{"formula": "AlBN2", "sg": "P3m1", "xc": "DFT (PBE)", "lattice constant a [Å]": 2.870, "lattice constant c [Å]": 4.682, "density [g/cm³]": 3.271, "mean distance to the nearest neighbour [Å]": 1.649, "mean distance from N to its nearest neighbour [Å]": 1.632}
{"formula": "In2YN3", "sg": "P-3m1", "xc": "HSE06@PBE", "computed band gap [eV]": 1.89}
{"formula": "hcp Ni", "sg": "P63/mmc", "xc": "DFT-LDA", "remark": "doubtful", "net moment [μB per atom]": 0.57, "experimental value": "Ni (Fm-3m): saturation moment per atom 0.606 μB (at absolute zero)"}
{"formula": "Co3Fe2", "sg": "I4/mmm", "xc": "DFT (PBE)", "energy of formation [eV per atom]": -0.04}
{"formula": "Mg2GeSiO6", "sg": "R3", "xc": "HSE03", "computed widest gap near the Fermi level [eV]": 5.984, "computed gap between filled and empty levels [eV]": 5.984}
{"formula": "Ga2AlTl3Zn3O12", "sg": "Cm", "xc": "WC", "remark": "doubtful", "hole mass (harmonic mean over directions) [m_e]": 2.285}
{"formula": "AlGa2As2Sb(11-20) surface", "sg": "P3m1", "case": "t_film = 6.3 Å", "xc": "DFT (PBEsol)", "ionization potential [eV]": 5.04}
{"formula": "Tl2MnGeTe4", "sg": "I-42m", "case": "Sn substituting for Ge, 1 in 4", "xc": "DFT (PBEsol)", "computed gap between filled and empty levels [eV]": 0.000}